α-alumina (space group R-3c), N_O-Ge_Al complex, charge -1, spin 1/2, about C1 symmetry, nucleus: O with 3 Al at 1.82 to 1.95 Å and 1 Ge at 2.21 Å, 2.21 Å from the atom with the most spin | r²SCAN on HSE06 geometries (remark: this charge is never the stable one) | quadrupole coupling eQVzz/h of ¹⁷O 2.23 MHz | net spin on the atom (in its Voronoi cell) 0.057 electrons
monoclinic HfO2 (space group P21/c), N on O's site next to S on O's site, charge 0, spin 1/2, on the O site with 4 Hf at a mean 2.20 Å and the O site with 3 Hf at a mean 2.08 Å, about C1 symmetry, nucleus: O with 4 Hf at 2.14 to 2.30 Å, 5.36 Å from the atom with the most spin | PBEsol on HSE06 geometries (remark: this charge is never the stable one; the sign means little, as η is near 1) | quadrupole coupling eQVzz/h of ¹⁷O 0.88 MHz